Simulation summary

At the B3LYP-D4/C-PCM with 12 explicit outer waters level, aqueous-phase [Bi(C$_{3}$H$_{4}$N$_{2}$)$_{2}$(H$_{2}$O)$_{6}$]3+ (dodecahedral, singlet, ligand bound by 2 ring N, protonated at ring N ×2; ligand, in any protonation state: pyrazole) shows a mean Bi–N_ring bond distance of 2.500 Å, a mean Bi–O(H2O) bond length of 2.570 Å, a n$_{HB}$ donated to outer-shell waters of 12 and a n$_{HB}$ accepted from outer-shell waters of 3.